According to r2SCAN shifted to the HSE06 gap + SOC, tetragonal BiAlO3 (I4/mcm) has a long-wavelength limit of the optical refractive index n_∞ of 2.61, an ε_inf of 6.82, a real part of the complex refractive index at 589 nm of 2.88, a birefringence in the long-wavelength limit of 0.020, a Δn(589 nm) of 0.092 and a direct absorption edge (α = 1 μm⁻¹) of 2.25 eV. According to DFT (r2SCAN), cubic Mn3FeS4 (P-43m) has a mean atoms-in-molecules (AIM) basin volume for Mn of 13.6 Å³, a mean atoms-in-molecules (AIM) basin volume for Fe of 11.8 Å³ and a mean atoms-in-molecules (AIM) basin volume for S of 31.0 Å³. At the DFT (r2SCAN) level, tetragonal BaFe2AsP (I4mm) shows a net magnetic moment μ of 0.00 μB/atom. According to DFT (r2SCAN), TiNb4B6 (Cmmm) has a 3d-projected electron count per Ti site in the occupied bands of 2.8, an occupied Ti 3d band centre relative to E_F of -3.06 eV, a 4d-projected electron count per Nb site in the occupied bands of 4.1, an occupied Nb 4d band centre relative to E_F of -3.14 eV, a 2p-projected electron count per B site in the occupied bands of 2.5 and an occupied B 2p band centre relative to E_F of -4.65 eV. At the DFT (r2SCAN) level, tetragonal TiPd4In3 (P4/mmm) shows a CIELAB lightness of 81, a colour parameter a* of -2, a b* coordinate in CIELAB colour space of 4 and a chroma in the CIE L*a*b* colour space of 4. According to DFT (r2SCAN), Ca2RhPtN (P4/mmm) has a product of resistivity and electron mean free path along the least favourable axis of 26.9 ×10⁻¹⁶ Ω m². At the DFT (r2SCAN) level, tetragonal Ta5Nb4Pd (P4/mmm) (remark: metallic, and in good metals electrons carry most of the heat) shows a B/G ratio of 3.70, a longitudinal wave velocity of 4.51 km s⁻¹, a v_t of 2.01 km s⁻¹, an average speed of sound of 2.27 km s⁻¹, a characteristic Debye temperature Θ of 259 K and an amorphous limit of the lattice thermal conductivity of 0.70 W/m-K. At the r2SCAN+rVV10 level, SrBiSb (Cmcm) shows a real permittivity ε′ at 633 nm of -3.1 and an ε_2 at 633 nm of 12. At the r2SCAN+rVV10 level, triclinic HgC2NH2I2 (P-1) shows a principal component of the electric field gradient at the nitrogen site of -8.31 ×10²¹ V/m², an EFG asymmetry parameter η at the N site of 0.47, a magnitude of C_Q(N) of 4.10 MHz and a maximum nitrogen nuclear quadrupole resonance (NQR) frequency of 3.56 MHz. According to DFT (r2SCAN), tetragonal Ta3Mn4Ga (P4/mmm) has an interband ε_2 at 0.5 eV of 29, an interband ε_2 at 0.75 eV of 29, an interband ε_2 at 1 eV of 31, an interband ε_2 at 1.25 eV of 34, an interband ε_2 at 1.5 eV of 31 and an interband ε_2 at 2 eV of 29. At the DFT (r2SCAN) level, AgPaVS4 (Imma) shows an energy separation to the next valence band of the same spin of 0.00 eV. According to DFT (r2SCAN), Yb5Si4 (Pnma) has a nearest-neighbour Si–Si distance of 2.41 angstrom and an Yb–Si nearest-neighbor distance of 2.87 angstrom. According to r2SCAN shifted to the HSE06 gap, α-lithium praseodymium double tungstate (remark: 4f levels left out) has a direct absorption edge (α = 1 μm⁻¹) of 5.16 eV, a theoretical excess of the optical onset over the energy gap of 0.14 eV, a direct absorption edge (α = 10 μm⁻¹) of 5.49 eV, a 589 nm absorption coefficient due to k-conserving transitions of 0.00 per μm and a maximum theoretical PV efficiency for a 0.5-micrometer-thick absorber (direct absorption only) of 0.0 %. At the DFT (r2SCAN) level, Zr6AuIn (Pm-3) shows a 4d-projected electron count per Zr site in the occupied bands of 3.1, an occupied Zr 4d band centre relative to E_F of -1.24 eV, a 5d-projected electron count per Au site in the occupied bands of 9.4, an occupied Au 5d band centre relative to E_F of -4.94 eV, a 5s-projected electron count per In site in the occupied bands of 1.1 and an occupied In 5s band centre relative to E_F of -6.24 eV. At the DFT (r2SCAN) level, monoclinic Ca3Pd4Si2 (C2/m) shows a CIELAB lightness of 78, a colour parameter a* of 1, a b* coordinate in CIELAB colour space of 5 and a chroma in the CIE L*a*b* colour space of 5. At the r2SCAN+U+rVV10 level, NaMnIn2Cl5 (Cmc21) shows a magnitude of C_Q(Mn) of 14.9 MHz and a maximum manganese nuclear quadrupole resonance (NQR) frequency of 4.23 MHz.